{"formula": "atomic N adsorbed on Si-terminated CoSi2(111) precovered with 16.1 Si per nm²", "case": "periodic surface cell of 1.12 square nanometres", "xc": "r²SCAN+rVV10//rev-vdW-DF2", "remark": "the same calculation in rev-vdW-DF2 missed its lab check on clean surfaces; the surface itself rearranges", "ΔE_form (ref. NH3(g) and H2(g)) [eV]": 1.18, "change in E_ads with respect to the pristine surface (positive = less strongly bound) [eV]": -0.09}
{"formula": "interstitial F in amorphous In-Zn oxide (In:Zn = 1:3)", "case": "at a site where it rests at charge -1 as a fluoride ion, with F bonded to Zn at 2.04 Å, Zn at 2.09 Å, Zn at 2.26 Å, Fermi level at the conduction band minimum, against ½F2", "xc": "HISS", "remark": "a learned potential made the glass; not checked against measurements; one site in one model", "defect formation energy E^f[X^q] for q = -1 [eV]": -3.58}